Calculated properties

1. amorphous As2Se3 network, reaction As-Se + NH3 → As-NH2 + H-Se of one molecule with one As-Se bond, at one 2.5 Å bond picked as typical, with the attacked As bonded to 3 Se, and the leaving Se to 2 As at an angle of 88° to the bond: r²SCAN+rVV10 (remark: this method missed its lab check on reaction energies; a learned potential made the glass; the attacked bond doesn't fully break) free energy of reaction (each gas at 1 bar, 25 °C) 1.42 eV, free energy of reaction (each gas at 1 bar, 400 °C) 1.99 eV, free energy of reaction (each gas at 1 bar, 900 °C) 2.68 eV